Computed values

At the PET-OMat-S (machine-learned potential) level, rhombohedral Sr2SbCl [R-3m, #166] shows a bulk modulus of 21 GPa.